SnSiO4 (Cmmm), -4.5% biaxial strain in the (100) plane; DFT (PBEsol); lowest zone-center optical phonon frequency (negative if imaginary) 95.28 cm⁻¹
ReMoSe4 (P-6m2), at 6 GPa; rev-vdW-DF2; electronic DOS in a window of about ±0.2 eV centered on the Fermi energy 0.493 states/eV per atom